r²SCAN+rVV10 gives C18H26CuN4O8S2 [P-1] a volume of 8.9 Å³/atom.